DFT results

hybrid DFT (HSE06) gives the complex formed by a B-on-C substitution and a Sc-on-Si substitution in 4H-carborundum (4H polytype, charge -1, spin 1/2, on the hexagonal site of C and the quasi-cubic site of Si, about Cs symmetry, nucleus: C with 4 Si at 1.87 to 1.89 Å, 2.97 Å from the atom with the most spin, mean of 2 alike) an A(¹³C) principal value (smallest in magnitude) of 5.49 MHz, an intermediate-magnitude principal value of the ¹³C hyperfine tensor of 5.68 MHz, a largest-magnitude principal value of the ¹³C hyperfine tensor of 11.0 MHz and a part of the ¹³C hyperfine constant a_iso due to core-electron spin polarization of -1.34 MHz.
hybrid DFT (HSE06) gives Zn at a substitutional site in C (carbon) [Fd-3m] (charge +1, spin 3/2, about Td symmetry, nucleus: C with 4 C at 1.53 to 1.54 Å, 2.33 Å from the atom with the most spin, mean of 12 alike) an A(¹³C) principal value (smallest in magnitude) of 6.05 MHz, an intermediate-magnitude principal value of the ¹³C hyperfine tensor of 6.15 MHz, a largest-magnitude principal value of the ¹³C hyperfine tensor of 11.9 MHz and a part of the ¹³C hyperfine constant a_iso due to core-electron spin polarization of -1.87 MHz.